DFT results

1. MoFeCo₃ [No. 1]: CHGNet 0.3.0 (machine-learned potential) (remark: doubtful: the cell and its end members may not have kept one structure) energy relative to the composition-weighted average of MoFe₄ and MoCo₄ in their I4/m forms 23.00 meV per atom
2. MoFe3Co [P1]: r2SCAN+rVV10 (remark: doubtful: it includes the strain energy of another functional's geometry) energy relative to the composition-weighted average of MoFe₄ and MoCo₄ in their I4/m forms -39.44 meV per atom